compound; space group; system; functional; remark; result; observed
TiTaNbIr; F-43m, No. 216; (001) in-plane biaxial strain of -0.5%; DFT (LDA); -; "density of states within about 0.2 eV of the Fermi level 0.748 states/eV per atom; mean Fermi velocity 3.681 10⁵ m/s"; -
cadmium bromide (CdBr2); P3m1, No. 156; -; rVV10; -; calculated smallest direct gap 2.425 eV; CdBr2 (R-3m): band gap 4.47 eV
Cs3RbAuBr3; Amm2, No. 38; -; DFT-HSE06; -; calculated band gap 3.98 eV; -
Eu3Zn2Ga; P4/mmm, No. 123; -; DFT-PBEsol; -; "density of states within about 0.4 eV of the Fermi level 2.796 states/eV per atom; spin polarisation near the Fermi level 79.43 %; highest zone-centre vibration of the computed cell 130.3 cm⁻¹; largest spin moment on one atom 6.806 μB"; -
Hf2TiGeO8; C222; -; DFT-PBEsol; -; "lowest optical phonon at the zone centre (negative if imaginary) 89.39 cm⁻¹; mean electronic relative permittivity 4.795; long-wavelength refractive index (mean over directions) 2.190"; -
Ta2Mo2Se5Te3; P3m1; -; rVV10; -; volume 24.1 Å³/atom; -
InAl4N5; R-3m; -; DFT-PBEsol; -; bulk modulus 242 GPa; -
Sn2Cd2ZnTe5; R3m; -; DFT-PBEsol; -; volume 36.4 Å³/atom; -
Y2LiSb4; P-4m2, No. 115; -; PET-OMAD-S (machine-learned potential); -; formation energy -0.75 eV/atom; -
mercury selenide (HgSe); R3m, No. 160; with the lattice vectors of CdSe; PET-MAD-S 1.6 (machine-learned potential); -; lowest optical phonon at the zone centre (negative if imaginary) 13.33 cm⁻¹; -
Si2ClF5; I4mm, No. 107; -; GW (G₀W₀@r2SCAN); -; calculated smallest direct gap 7.763 eV; -
SrCaIr2Fe2Sn4; C222; -; DFT-r2SCAN; not the ground state; net magnetic moment 0.61 μB/atom; -
ZrVWSi6; Fmm2, No. 42; -; PET-MAD-S 1.6 (machine-learned potential); -; volume 14.0 Å³/atom; -
ScGaSe2O6F2; Pm, No. 6; with the lattice vectors of LuScSe2O6F2; DFT-r2SCAN; -; "mean distance to the nearest neighbour 1.808 Å; mean distance from the Ga site to its 7 nearest neighbours 2.171 Å"; -
NiPtAg2O4; P2/m, No. 10; -; BEEF-vdW; -; calculated smallest direct gap 0.501 eV; -
TaNb2V2Mo; Cmmm, No. 65; -; MACE-MPA-0 (machine-learned potential); -; formation energy 0.02 eV/atom; -